DFT results

At the RPBE level, NH3 on Pt(111) with one fcc-hollow O per four surface Pt atoms in a (2×2) arrangement (intact molecule, surface coverage 0.94 nm^-2) shows a shortest bond from adsorbate N to surface Pt of 2.19 Å.